Calculated properties

At the r2SCAN level, rhombohedral calcium monouranate (600 K) shows a κ_ph of 5.2 W/m-K, a κ_lat without phonon-isotope scattering of 5.2 W/m-K, a phonon thermal conductivity κ_ph in grains of size 100 nm of 4.3 W/m-K, a phonon thermal diffusivity of 1.7 mm²/s, a volumetric heat capacity at constant volume of 3.05 MJ/(m³ K) and a heat-capacity-weighted anharmonic phonon linewidth as a percentage of frequency of 4.1.
At the r2SCAN level, K2LiAlH6 [R-3m, no. 166] (300 K) shows a κ_ph of 4.9 W/m-K, a κ_lat without phonon-isotope scattering of 4.9 W/m-K, a phonon thermal conductivity κ_ph in grains of size 100 nm of 3.2 W/m-K, a phonon thermal diffusivity of 2.7 mm²/s, a volumetric heat capacity at constant volume of 1.80 MJ/(m³ K) and a heat-capacity-weighted anharmonic phonon linewidth as a percentage of frequency of 2.6.
At the r²SCAN+rVV10 level, Ag2ZnSnTe4 [I-4] (at 300 K) shows a κ_L along a of 1.5 W/m-K, a lattice contribution to the b-axis thermal conductivity of 1.5 W/m-K and a lattice thermal conductivity κ_l in the c direction of 1.4 W/m-K.
According to r²SCAN+rVV10, YAuTe2 [R3m, no. 160] (300 K) has a κ_ph of 0.93 W/m-K, a κ_lat without phonon-isotope scattering of 0.94 W/m-K, a phonon thermal conductivity κ_ph in grains of size 100 nm of 0.62 W/m-K, a phonon thermal diffusivity of 0.72 mm²/s, a volumetric heat capacity at constant volume of 1.30 MJ/(m³ K) and a heat-capacity-weighted anharmonic phonon linewidth as a percentage of frequency of 6.6.
According to r2SCAN, alpha-PbO2 [Pbcn] (at 600 K) has a κ_L along a of 4.8 W/m-K, a lattice contribution to the b-axis thermal conductivity of 3.2 W/m-K and a lattice thermal conductivity κ_l in the c direction of 4.4 W/m-K.
At the r2SCAN level, LuGaO3 [P63cm, no. 185] (600 K) shows a κ_ph of 7.1 W/m-K, a κ_lat without phonon-isotope scattering of 7.2 W/m-K, a phonon thermal conductivity κ_ph in grains of size 100 nm of 4.3 W/m-K, a phonon thermal diffusivity of 2.2 mm²/s, a volumetric heat capacity at constant volume of 3.27 MJ/(m³ K) and a heat-capacity-weighted anharmonic phonon linewidth as a percentage of frequency of 4.2.
According to r²SCAN+rVV10, ErSeI [Pmmn, no. 59] (300 K) has a κ_L along a of 4.1 W/m-K, a lattice contribution to the b-axis thermal conductivity of 3.3 W/m-K and a lattice thermal conductivity κ_l in the c direction of 0.57 W/m-K.
At the r²SCAN+U level, MgMnGe2O6 [C2/c, no. 15] (600 K) shows a κ_L along a of 3.4 W/m-K, a lattice contribution to the b-axis thermal conductivity of 3.0 W/m-K and a lattice thermal conductivity κ_l in the c direction of 4.7 W/m-K.
According to r2SCAN, Nb2Ir2InSb [I-42d, no. 122] (300 K) has a κ_ph of 15 W/m-K, a κ_lat without phonon-isotope scattering of 15 W/m-K, a phonon thermal conductivity κ_ph in grains of size 100 nm of 8.1 W/m-K, a phonon thermal diffusivity of 7.7 mm²/s, a volumetric heat capacity at constant volume of 1.97 MJ/(m³ K) and a heat-capacity-weighted anharmonic phonon linewidth as a percentage of frequency of 0.41.
According to r²SCAN+U, orthorhombic gadolinium orthochromite (300 K) has a κ_L along a of 9.2 W/m-K, a lattice contribution to the b-axis thermal conductivity of 9.6 W/m-K and a lattice thermal conductivity κ_l in the c direction of 9.6 W/m-K.
According to r²SCAN+rVV10, CuAsTe3 [Cmc21] (at 300 K) has a κ_L along a of 1.4 W/m-K, a lattice contribution to the b-axis thermal conductivity of 0.55 W/m-K and a lattice thermal conductivity κ_l in the c direction of 0.62 W/m-K.
According to r2SCAN, SrLu2O4 (strontium lutetium oxide) [Pnma, no. 62] (600 K) has a κ_L along a of 2.2 W/m-K, a lattice contribution to the b-axis thermal conductivity of 4.8 W/m-K and a lattice thermal conductivity κ_l in the c direction of 2.1 W/m-K.